DFT results

According to CCSD(T)//ωB97X-D3(BJ), the gas-phase ion-pair formation e⁻ + InH(NEtMe) → In(NEtMe)⁺ + H⁻ + e⁻ (remark: not checked against measurements) has a thermochemical threshold energy at 0 K of 7.21 eV. At the B2GP-PLYP-D3(BJ)//ωB97X-D3(BJ) level, the gas-phase dissociative ionization e⁻ + Hf(OMe)3(SMe) → Hf(OMe)3⁺ + SMe + 2 e⁻ (remark: not checked against measurements) shows a thermochemical threshold energy at 0 K of 9.83 eV. According to ωB97M-V//ωB97X-D3(BJ), dissociative electron attachment to gas-phase TeHCl yielding Cl⁻ and TeH (remark: not checked against measurements) has a thermochemical threshold energy at 0 K of -1.12 eV. At the r²SCAN-D4//ωB97X-D3(BJ) level, the gas-phase dissociative ionization e⁻ + YMe3 → YMe2⁺ + CH3 + 2 e⁻ (remark: not checked against measurements) shows a thermochemical threshold energy at 0 K of 8.28 eV. According to r²SCAN-D4//ωB97X-D3(BJ), the gas-phase dissociative ionization e⁻ + GeMe(NH2)2 → GeMe(NH2) + NH2⁺ + 2 e⁻ (remark: not checked against measurements) has a thermochemical threshold energy at 0 K of 13.00 eV. According to ωB97M-V//ωB97X-D3(BJ), the gas-phase dissociative ionization e⁻ + Ru(Me-amd)(CO)2 → Ru(CO)2 + Me-amd⁺ (rearranged) + 2 e⁻ (Me-amd: N,N'-dimethylacetamidinato) (remark: not checked against measurements) has a thermochemical threshold energy at 0 K of 12.19 eV. According to B2GP-PLYP-D3(BJ)//ωB97X-D3(BJ), the gas-phase ion-pair formation e⁻ + ZrCl3(OiPr) → ZrCl3⁻ + OiPr⁺ (rearranged) + e⁻ (remark: not checked against measurements; a ground state's spin is unsure; spin-contaminated) has a thermochemical threshold energy at 0 K of 9.55 eV. At the ωB97M-V//ωB97X-D3(BJ) level, the gas-phase dissociative ionization e⁻ + TiCp(OMe)3 → TiCp(OMe)2 + OCH3⁺ (rearranged) + 2 e⁻ (remark: not checked against measurements) shows a thermochemical threshold energy at 0 K of 10.53 eV. At the r²SCAN-D4//ωB97X-D3(BJ) level, the gas-phase ion-pair formation e⁻ + WCpH → WCp⁺ + H⁻ + e⁻ (remark: not checked against measurements; a ground state's spin is unsure) shows a thermochemical threshold energy at 0 K of 9.02 eV. According to ωB97M-V//ωB97X-D3(BJ), the Cl-loss channel forming TiCl₂(NC₄H₈)⁻ in DEA to gaseous TiCl₃(NC₄H₈) (ligand: pyrrolidino) (remark: not checked against measurements) has a thermochemical threshold energy at 0 K of 2.70 eV. According to r²SCAN-D4//ωB97X-D3(BJ), the gas-phase dissociative electron attachment e⁻ + MeCpH → C5H5⁻ (SMILES [C]1=CC=CC1) + CH3 (parent molecule: 1-methylcyclopentadiene) (remark: not checked against measurements) has a thermochemical threshold energy at 0 K of 3.21 eV. At the CCSD(T)//ωB97X-D3(BJ) level, dissociative electron attachment to gas-phase MoF₄Cl₂ yielding Cl⁻ and MoF₄Cl (remark: not checked against measurements; some of this molecule's thresholds have a large triples correction) shows a thermochemical threshold energy at 0 K of -1.75 eV.